We ran r²SCAN on Pt7Si3 (No. 229) and found that its theoretical bandgap is 0.00 eV.
We ran r²SCAN on InSb2O4Cl (No. 123) and found that its theoretical bandgap is 1.46 eV.
We ran r²SCAN+rVV10 on portlandite (hydrated lime) and found that its net magnetic moment μ is 0.00 μB per atom.
When Tl in Ag at 370 °C and +0.2 GPa is calculated with our DFT code (LDA) (remark: positive pressure is hydrostatic tension), the binding energy of the vacancy–solute complex is 0.202 eV, the solute–vacancy exchange barrier is 0.398 eV, the solute tracer diffusion activation energy is 1.74 eV and the common logarithm of the diffusion constant of the solute in cm²/sec is -15.58.
We ran r²SCAN on zinc cobaltite (No. 227) and found that its net magnetic moment μ is 0.00 μB per atom.
We ran r²SCAN on K2ThO3 (No. 12) and found that its ionisation energy of a hydrogen-like donor is 65.12 meV, its a_B* of a hydrogen-like donor is 8.5 Å and its ε_static (point-charge screening) is 13.4.
We ran GGA-PBE on the NH-bridged dimer HO–Si(NH)–NH–Si–OCH3 subjected to −1% strain and found that its E_strain + E_steric is 0.84 eV per dimer and its E_ion is 3.71 eV.
We ran r²SCAN on Cd(HF)(AsF6)2 (P21/c) and found that its formation enthalpy is -2.26 eV/atom.
When HfO2: the (−111) surface of monoclinic HfO2 with 3 F, 1 O and 2 H added, structure 5f5240 is calculated with r²SCAN, the net change in energy since the start is -4.23 eV.
We ran rev-vdW-DF2 on Cs3KCuCl5 (No. 44) and found that its density ρ is 3.80 g/cm³ and its energy above the convex hull of competing phases is 33 meV/atom.
We ran VASP (PBE, rigid bands) on Br/Si2/Br (ε = +2%, n_e = 2.5×10¹³ cm⁻²) and found that its band gap change due to the Stark effect is -9 meV, its gate voltage is 1.81 V and its capacitance-equivalent thickness t_CET is 1.40 nm.
When InSe grown in a hydrogen ambient (10^0 bar, 650 °C, anion share 1) with P at a doping level of 10^18.22 cm⁻³ is calculated with VASP (PBEsol with hybrid band edges), the log10 hole carrier concentration (cm-3) is 1.428.